- ordered Hf0.6Zr0.4S2, 2D sheet, uniaxial strain ε_xx = +1.5%, x ∥ shortest lattice vector: r²SCAN lattice constant a 3.715 Å, lattice parameter b 31.60 Å, average nearest-neighbor distance 2.546 Å, out-of-plane distance between the outermost atoms 2.872 Å, d_min(Hf–first shell) 2.535 Å, distance from Hf to its farthest first-shell neighbor 2.555 Å
- YSc3InN5 [R3m]: PBEsol lattice constant a 3.258 Å, c lattice constant 39.41 Å, volumetric mass density 5.620 g/cm3, average nearest-neighbor distance 2.276 Å